DFT results

With unimolecular rate theory on ωB97M(2)//PBE0-D3(BJ), we obtain for gaseous ScBr3 (10 Pa mixed with 100 Pa of N2) (remark: the same calculation in ωB97M-V missed its lab check on main-group rates; the vapour is mostly oligomers, which may decompose faster; faster routes may be missing) a log₁₀ k_tot (s⁻¹), upper bound for one-step unimolecular decomposition by way of monomers at T = 100 °C of -52.5, a log₁₀ k_tot (s⁻¹), upper bound for one-step unimolecular decomposition by way of monomers at T = 200 °C of -37.2, a log₁₀ k_tot (s⁻¹), upper bound for one-step unimolecular decomposition by way of monomers at T = 300 °C of -27.4 and a log₁₀ k_tot (s⁻¹), upper bound for one-step unimolecular decomposition by way of monomers at T = 400 °C of -20.5.